Calculated properties

[r2SCAN on r2SCAN+rVV10 geometries] (La_Hf, V_O) defect pair at the 180° domain wall parallel to (100) in the polar orthorhombic Pca2₁ phase of Hf0.5Zr0.5O2, tetragonal pattern flipped across the wall, polar layers lined up, alternating cation planes stacked along c, complex in the +1 charge state occupying (0, 0, 0) and (0.25, -0.25, -0.25) of the nonpolar parent structure, 3-coordinated oxygen site, one complex every 51 Å² of wall (remark: not checked against measurements; the defect partly reverses its neighbours; the defect changes its form as the wall passes; a layer can be half reversed, so the wall's places are only nominal; the wall doesn't stay at some places; the wall slides freely from some places; uncorrected for its images' field, which can attract the wall): defect binding energy at the domain wall, where positive values favour binding = 0.872 eV
[LDA on r2SCAN+rVV10 geometries] Sc_Al + Sc_Al defect pair at the 180° domain wall parallel to (10-10) in hexagonal wurtzite AlN, m-plane IDB*, defect in the 0 charge state at (0.333, 0.667, 0) + (-0.333, 0.333, 0.5), nonpolar parent setting, areal density 1/(93 Å²) (remark: not checked against measurements): defect binding energy at the domain wall, where positive values favour binding = 0.069 eV, absolute domain-to-domain energy difference of the defect = 0.001 eV
[PBEsol on r2SCAN+rVV10 geometries] V_O point defect at the 180° DW on (010) in o-HfO2 (Pca2_1), Pbca-like boundary, tetragonal distortion in antiphase, polar layers in registry, net defect charge 0 e, at reduced coordinates (0.25, 0.75, 0.25) of the nonpolar parent phase, 3-fold O site, one defect every 53 Å² of boundary (remark: not checked against measurements): defect binding energy at the domain wall, where positive values favour binding = 0.014 eV, absolute domain-to-domain energy difference of the defect = 0.000 eV
[PBEsol on r2SCAN+rVV10 geometries] V_O point defect at the 180° DW on (100) in o-Hf0.5Zr0.5O2 (Pca2_1), with the tetragonal pattern reversed and the polar layers in register, cations ordered in planes that alternate along c, charge +2, defect at (0.25, 0.25, 0.25) of the non-polar parent's cell, 4-fold O site, one defect per 51 Å² of wall (remark: not checked against measurements; the wall slides freely from some places; uncorrected for its images' field, which can attract the wall): defect binding energy at the domain wall, where positive values favour binding = 0.303 eV